Formula  Case  Method  Remark  Result
the aqueous cleavage of the Al-O bond of [Al(OH)3-OSi(OH)3]⁻ (a cluster model of a silicate of Al) by HF2⁻  3 further explicit waters, etchant at 1 mol/L, a path on which the metal first binds the new group  PBE0-D3(BJ)/SMD//B3LYP-D4  this method missed its lab check; the change with temperature is unreliable; continuum solvation is poor at so high a charge; the metal has fewer neighbors than in many solids, so may react far more easily than its film; the metal may hold too few waters; ωB97M-V's barriers on metals are below measured ones; forms with a further bridge, which can be much lower, were left out  log10(k_Eyring/s⁻¹) per bond at 80 °C with 1 mol/L etchant 5.8
the aqueous cleavage of the Si-O bond of Si(CH3)3-OSi(OH)3 (a cluster model of a silylated oxide or low-k film) by HF with HCl  3 further explicit waters, etchant at 1 mol/L, its parts already together, direct path with no adduct  PBE0-D3(BJ)/SMD//B3LYP-D4  this method missed its lab check; the change with temperature is unreliable  log10(k_Eyring/s⁻¹) per bond at 80 °C with 1 mol/L pre-associated etchant -3.2
aqueous cleavage of the Zn-O bond of Zn(OH)(H2O)2-OGa(OH)2(H2O) (a cluster model of an oxide of In, Ga, Zn or Sn, such as IGZO or ITO) by HF with H3O⁺  3 further explicit waters, etchant at 1 mol/L, its parts already together, a path on which the metal first binds the new group  ωB97M-V/C-PCM//B3LYP-D4  this method missed its lab check; the change with temperature is unreliable; the metal has fewer neighbors than in many solids, so may react far more easily than its film; the metal may hold too few waters; ωB97M-V's barriers on metals are below measured ones; forms with a further bridge, which can be much lower, were left out  log10(k_Eyring/s⁻¹) per bond at 80 °C with 1 mol/L pre-associated etchant 8.3
wet-etch step in which aqueous F⁻ breaks the Si-O bond of the SiO₂ cluster model Si(OH)F₂-OSiH₃  2 further explicit waters, etchant at 1 mol/L, associative path  r2SCAN-D4/SMD//B3LYP-D4  this method missed its lab check; the change with temperature is unreliable  log10(k_Eyring/s⁻¹) per bond at 80 °C with 1 mol/L etchant 3.4